First-principles data

[r2SCAN+U] NiZr(BO3)2 [R-3]: mass density = 4.55 g/cm^3, energy relative to competing phases = 13 meV atom⁻¹
[r2SCAN+rVV10] BaAg2SiS4 [I-42m]: mass density = 4.67 g/cm^3, energy relative to competing phases = -27 meV atom⁻¹, cohesive energy per atom = 4.27 eV per atom
[DFT (r2SCAN)] Sr2La2Sc2GeSiO12 [R3]: mass density = 5.88 g/cm^3, energy relative to competing phases = 56 meV atom⁻¹, cohesive energy per atom = 6.44 eV per atom
[r2SCAN+U+rVV10] Li2Ni4O5 [P-3m1]: mass density = 5.73 g/cm^3, energy relative to competing phases = 15 meV atom⁻¹
[DFT (r2SCAN)] RbBS2 [R-3c]: mass density = 2.42 g/cm^3, energy relative to competing phases = -43 meV atom⁻¹, cohesive energy per atom = 4.24 eV per atom
[DFT (r2SCAN)] V3Mo3Te2Se10 [P31m]: mass density = 6.03 g/cm^3, energy relative to competing phases = 72 meV atom⁻¹, cohesive energy per atom = 4.08 eV per atom, electronic density of states at the Fermi level N(EF) = 0.25 per eV per atom
[DFT (r2SCAN)] Al8C3N4 [R3m]: mass density = 3.11 g/cm^3, cohesive energy per atom = 5.62 eV per atom; vs measured: Al8C3N4 (R-3m): density 3.05 g/cm³
[DFT (r2SCAN)] La2Gd4O9 [C2/m]: mass density = 7.61 g/cm^3, energy relative to competing phases = 20 meV atom⁻¹, cohesive energy per atom = 6.99 eV per atom
[DFT (r2SCAN)] Hf2C [R-3m]: mass density = 12.50 g/cm^3, energy relative to competing phases = 38 meV atom⁻¹, cohesive energy per atom = 7.52 eV per atom, electronic density of states at the Fermi level N(EF) = 0.65 per eV per atom
[DFT (r2SCAN)] Ti2NS2 [P-3m1]: mass density = 3.78 g/cm^3, energy relative to competing phases = 81 meV atom⁻¹, cohesive energy per atom = 5.61 eV per atom, electronic density of states at the Fermi level N(EF) = 0.28 per eV per atom
[r2SCAN+U] Ni(VO)2(PO4)2 [P21/c]: mass density = 3.75 g/cm^3, energy relative to competing phases = -33 meV atom⁻¹
[DFT (r2SCAN)] TbFeSi2 [P21/m]: mass density = 6.88 g/cm^3, energy relative to competing phases = -15 meV atom⁻¹, electronic density of states at the Fermi level N(EF) = 0.36 per eV per atom